DFT results

Q: What does ωB97X-D3(BJ) give for gaseous Ti(NMe2)(OH)2 (name: (dimethylamido)dihydroxotitanium)?
A: The R_Ti–N is 1.892 angstrom, the Ti–O interatomic distance (central atom to ligand) is 1.818 angstrom, the θ_N-Ti-O is 116 degrees and the θ_O-Ti-O is 128 degrees.

Task: estimate the ωB97X-D3(BJ) result for the transition state of the gas-phase silylation Ti(N(CH3)2)4 + Si2H6 → Ti(N(CH3)2)3(SiH3) + SiH3N(CH3)2 (singlet reaction channel).
Answer: interatomic distance R(Ti-N) of the cleaving bond 2.20 angstrom, Mayer bond order (MBO) of the Ti–N bond being broken 0.37, silicon–silicon separation in the breaking bond 2.59 angstrom, Mayer bond index of the cleaving Si–Si bond 0.58, length of the developing titanium–silicon bond 2.82 angstrom and forming-bond Ti-Si Mayer BO 0.45

Q: What does ωB97X-D3(BJ) give for the reactant complex of the gas-phase reaction Ti(N(CH3)2)4 + SiH(NH2)3 → TiH(N(CH3)2)3 + Si(NH2)3(N(CH3)2) (singlet; second reactant: a molecular model of a hydride on nitride; surface modeled: silicon nitride)?
A: The Ti–N distance (bond broken in the reaction) is 2.25 angstrom, the Mayer bond index of the Ti-N bond that the reaction cleaves is 0.34, the Si–H distance (bond broken in the reaction) is 1.72 angstrom, the Mayer bond index of the Si-H bond that the reaction cleaves is 0.47, the Ti–H separation for the bond created by the reaction is 1.85 angstrom and the Ti-H Mayer bond order (bond formed by the reaction) is 0.40.

Q: What does B3LYP-D4/C-PCM give for the second transition state in the aqueous cleavage of the Ti-N bond of Ti(OH)3-NHTi(OH)3 (a cluster model of the oxidised surface of a nitride of Ti) by HF with H3O⁺ (3 further explicit waters, etchant at 1 mol/L, its parts already together, a path on which the metal first binds the new group; at this point: Ti-N breaks)?
A: The Ti-N bond distance (bond to the leaving group) is 3.024 angstrom and the magnitude of the imaginary frequency ν‡ is 67 1/cm.

Task: estimate the ωB97X-D3(BJ) result for gaseous Ti(NMe2)4⁻ (doublet, anion of: tetrakis(dimethylamido)titanium (TDMAT)).
Answer: Ti–N interatomic distance (central atom to ligand) 1.995 angstrom, N-Ti-N bond angle (min.) 108 degrees and maximum N–Ti–N valence angle 112 degrees

Q: What does ωB97X-D3(BJ) give for the transition state of the gas-phase reaction Ti(N(CH3)2)4 + C6H5OH → Ti(OC6H5)(N(CH3)2)3 + HN(CH3)2 (singlet path; second reactant: a molecular model of a phenolic hydroxyl; surface modeled: an oxidised carbon mask, or a resist)?
A: The interatomic distance R(Ti-N) of the cleaving bond is 2.07 angstrom, the Mayer bond order (MBO) of the Ti–N bond being broken is 0.65, the interatomic distance R(H-O) of the cleaving bond is 1.11 angstrom, the Mayer bond order (MBO) of the H–O bond being broken is 0.63, the length of the developing titanium–oxygen bond is 2.48 angstrom and the forming-bond Ti-O Mayer BO is 0.29.

Task: estimate the PBE0-D3(BJ) result for gaseous Ti(NMe2)4(PMe3).
Answer: Ti-N bond length (central atom to ligand) 1.934 angstrom, Ti-P bond length (central atom to ligand) 2.839 angstrom, intrinsic atomic orbital charge on the central Ti 1.28 e and Bader partial charge on the Ti centre 2.12 e

Q: What does B3LYP-D4/C-PCM give for the second intermediate in the aqueous cleavage of the Ti-N bond of Ti(OH)3-NHTi(OH)3 (a cluster model of the oxidised surface of a nitride of Ti) by NH2OH (by its O) (3 further explicit waters, etchant at 1 mol/L, a path on which the metal first binds the new group; at this point: with the bond whole and a new group other than water on the metal)?
A: The Ti-N bond distance (bond to the leaving group) is 2.158 angstrom.